{"formula": "5-atom Al cluster on Ru(0001), with a full layer of H in fcc hollows", "case": "lowest-energy isomer identified, without surface reaction", "xc": "DFT-PBEsol", "remark": "the same calculation in r2SCAN+rVV10 missed its lab check; a larger cell may hold a lower, longer shape; rests on an intact structure that is metastable against reacting with the surface", "per-atom dissociation energy of the supported cluster into isolated adatoms [eV]": 0.54, "energy required to detach a single atom from the cluster onto the bare surface as an isolated adatom [eV]": 0.69, "ΔE per atom relative to bulk metal [eV]": 0.16, "average binding energy per atom of the supported cluster, free-atom reference (positive = bound) [eV]": 3.64}
{"formula": "non-crystalline HfO₂ with 6.7 surface OH groups per square nanometer", "case": "reaction O-[C3H9Si]* + Hf(NMe2)4 → O-Hf(NMe2)3* + [C3H9Si]NMe2 (Hf(NMe2)4 = tetrakis(dimethylamido)hafnium) at a full inhibitor layer of chlorotrimethylsilane (bound by SiMe3Cl + H* → SiC3H9* + HCl; 2.5 per nm²), 1.19 nm² surface unit cell", "xc": "r2SCAN+rVV10", "remark": "an unconfirmed saddle; one patch of a glass that a learned potential made; other bonds change too", "net Bader charge of the reacting O atom at the TS [e]": -1.54, "net Bader charge of the reacting Si atom at the TS [e]": 2.95, "net Bader charge of the reacting Hf atom at the TS [e]": 2.47, "net Bader charge of the reacting N atom at the TS [e]": -1.28}
{"formula": "the reaction NCHO* → NCO* + H* on Cu(111)", "xc": "rev-vdW-DF2", "transition-state C–H bond length for the bond being broken [Å]": 1.53, "TS imaginary mode frequency with a frozen slab (absolute value) [cm-1]": 868, "net adsorbate charge at the transition state from Bader analysis [e]": -0.85, "zero-point energy correction to the forward activation energy [eV]": -0.18}
{"formula": "electron-attachment-induced fragmentation of vapor-phase CrOF into CrO⁻ and neutral F", "xc": "ωB97M-V//ωB97X-D3(BJ)", "remark": "not checked against measurements; a ground state's spin is unsure", "thermochemical threshold at 0 K [eV]": 4.43}